DFT (PBEsol) gives Ga₄Pd₃Y [P4/mmm] a DOS within ~0.4 eV of EF of 0.475 states/eV per atom.
r2SCAN meta-GGA gives Pd₁₄VMg [P4/mmm] a lattice parameter a of 5.507 Å and a c lattice constant of 7.837 Å.
r2SCAN meta-GGA gives a Ba dopant on a Cs site (Ba_{Cs}) in Cs₂Sb₂Al₂O₇ [P3̄m1] (1/6 substitution) (remark: doubtful: the moment doesn't fit the electron count, so bands are partly filled on this k-mesh) a total spin moment ms of the cell of 0.556 μ_B and a highest spin magnetic moment among all atomic sites of 0.009 μ_B.
HSEsol+SOC gives a Sn₄Ni₂Co(0 0 1) slab [C2/m] (10.0-Å-thick slab) (remark: doubtful: it includes the strain energy of another functional's geometry) a surface energy of 1.01 J/m2.
DFT (PBEsol) predicts that the (100) surface of Nb5Fe [Cmmm] (4.5 Å film) has a mean nearest-neighbour distance of 2.558 Å, a film thickness t from the outermost nuclear positions of 2.709 Å and a shortest nearest-neighbor distance of 2.336 Å.
r2SCAN+D3(BJ) predicts that a neutral In-on-Ga antisite defect (In_{Ga}) (next to 2 P and 2 Sb) in Ga₂InP₂Sb [Cm] (36 atoms per supercell, pure elements as reference) has an energy of formation of 0.41 eV.
DFT (PBEsol) gives a CuAu₂(0 0 1) slab [Pnma] (8.3-Å-thick slab) a surface energy of 1.35 J/m2.
AM05 gives Ti substituting for Nb (14-fold site) in Nb8N [P42/mnm] (1 in 32) a DOS within ~0.4 eV of EF of 0.943 states/eV per atom.
rVV10 gives a Sb dopant on a Se site (Sb_{Se}) (site 2 of 4) in CrMo₂S₂Se₄ [P3m1] (1/16 substitution) (remark: doubtful: the moment doesn't fit the electron count, so bands are partly filled on this k-mesh) a total spin moment ms of the cell of 0.875 μ_B and a highest spin magnetic moment among all atomic sites of 1.533 μ_B.
PET-OMat-S (machine-learned potential) gives a P dopant on a C site (P_{C}) in FeMnCs₂C₆N₆ [I4/mmm] (1/12 substitution) an energy of substitution of 1.51 eV.
DFT (PBEsol) gives an AlAgSr₂(0 1 0) slab [P2₁/m] (4.7-Å-thick slab) a workfunction of 2.78 eV.
r2SCAN meta-GGA predicts that a neutral B vacancy defect (Vac_{B}) in HZn₂BO₄ [P2₁] (32 atoms per supercell, pure elements as reference) has an energy of formation of 10.31 eV.
PET-OMat-S (machine-learned potential) gives a Zn dopant on a Bi site (Zn_{Bi}) (site 2 of 2) in GeBi₄Se₇ [P3̄m1] (1/12 substitution) (remark: doubtful: it includes the strain energy of another functional's geometry) an energy of substitution of 0.28 eV.
OFR2 gives Ir3TeS [R3] (remark: doubtful: it includes the strain energy of another functional's geometry) a mixing energy relative to Ir₃Te₂ and Ir₃S₂ in the R32 structure of 23.15 meV atom⁻¹.
PET-OMat-S (machine-learned potential) predicts that Sr4Ca2SnGeTe8 [C2/m] has an average volume per atom of 34.9 A^3/atom.
r2SCAN meta-GGA gives the (100) surface of Co2Pt2Cu3 [C2/m] (10.2 Å film) a workfunction of 5.12 eV.
r2SCAN meta-GGA predicts that an AlPt₂Mg(1 0 0) slab [I4/mmm] (6.1-Å-thick slab) has a mean nearest-neighbour distance of 2.593 Å, a film thickness t from the outermost nuclear positions of 4.582 Å and a shortest nearest-neighbor distance of 2.520 Å.
DFT (PBEsol) gives a neutral Zr vacancy defect (Vac_{Zr}) in Pt₃CoZr₂Si₄ [P4̄m2] (40 atoms/cell) an average outward breathing displacement of the defect's nearest neighbours of -0.004 Å and a max. displacement of host atoms of 0.098 Å.
HSE06 hybrid DFT gives NbPtCu4 [F-43m] (remark: doubtful: the average over energy may be far from the value at the Fermi level itself, and can even change the other way) a DOS within ~0.4 eV of EF of 0.361 states/eV per atom.
r2SCAN meta-GGA gives SnGe3 [Imm2] an average volume per atom of 25.8 A^3/atom.
HSE06+D3(BJ) predicts that Zr₃SSe₄Te [P3m1] (remark: doubtful: the average over energy may be far from the value at the Fermi level itself, and can even change the other way) has a DOS within ~0.4 eV of EF of 0.112 states/eV per atom.
HSE06 hybrid DFT gives SnSi3 [Cm] an E_form of 0.20 eV per atom.
DFT (PBEsol) gives the (010) surface of Zr3Ti2TaN6 [C2/m] (9.4 Å film) a DOS within ~0.2 eV of EF of 0.424 states/eV per atom.
TM predicts that an Au₂Sb(0001) slab [P6₃/mmc] (17.1-Å-thick slab) has a surface energy of 1.37 J/m2.